Calculated properties

[r2SCAN+rVV10] KCu2AsSe4 (I-42m, tetragonal): formation energy = -0.4 eV per atom
[r²SCAN] ReN (Pm-3m), (100) surface, slab: large: adsorption energy of H by r2SCAN = -0.73 eV, adsorption energy of S by r2SCAN = -2.34 eV, adsorption energy of H less that of S by r2SCAN = 1.60 eV
[r²SCAN] AlSi23C23N (Pm, monoclinic): net magnetic moment = 0.0 μB per atom
[r²SCAN] Ag48In15P (P-6m2): shear modulus = 26 GPa, Young's modulus = 71 GPa